Simulation summary

CuPt-ordered InAlP2 [R3m]; DFT (r2SCAN) (remark: without LO-TO splitting); top optical phonon 424 cm⁻¹
Pb4CdSTe4 [No. 166], 8 GPa; CHGNet 0.3.0 (machine-learned potential) (remark: without LO-TO splitting); top optical phonon 192 cm⁻¹